## amorphous AlOF, ligand transfer F* + Ga(NMe2)3 → NMe2* + GaF(NMe2)2, which hands NMe2 to a top Al atom (originally bonded to 4 F and 2 O), cell area 1.39 nm²
r2SCAN+rVV10 results
remark: one site of one small amorphous model; the starting site has a lower form
new nitrogen–aluminum bond length in the product: 2.11 Å